We ran HSE06 hybrid DFT on germanium dangling bond with two Ge neighbors and one O neighbor, near the interface between Ge(001) and Al2O3 (0.3 Å into the Ge from interface 2, the lower (001) face of Ge against Al2O3, total charge 0, reaction: Ge-H + HF → Ge-F + H2) (remark: one path at one site in one model; the products have a lower arrangement; not checked against measurements) and found that its E_final − [E(isolated neutral passivated site) + E(HF, gas)] is 1.09 eV.